DFT results

- La2NiZnSb4 (P-4m2), at 8 GPa: DFT-PBEsol theoretical band gap Eg 0.0 eV
- TiNbRu4 (F-43m): MACE-MPA-0 (machine-learned potential) lowest optical phonon frequency at Γ (imaginary shown as negative) -69.69 cm-1
- GeSb2S2Te2, freestanding sheet, -1.6% biaxial strain in its plane: rVV10 CBM effective mass 0.31 m_0
- Ni4TiSiO8 (F-43m): DFT-PBEsol B0 208 GPa
- CuAu-ordered InGaSb2 (P-4m2): WC (remark: doubtful) Voigt–Reuss–Hill shear modulus 22.46 GPa, Young's modulus (Voigt–Reuss–Hill average) 58.00 GPa, Poisson's ratio (Voigt–Reuss–Hill average) 0.291, empirical-model Hv 3.391 GPa, vL (polycrystal) 3.713 km s⁻¹, aggregate shear-wave velocity VS 2.015 km s⁻¹
- Sr2AgAuSb2 (P-6m2): DFT-PBE V/N 29 Å3/atom
- MoZrTaS6, freestanding sheet: DFT-PBEsol (remark: doubtful) E_vac − EF 5.5 eV
- LuBiAl2O6 (P4/mmm), at 2.5 GPa: SCAN theoretical minimum direct energy gap 3.312 eV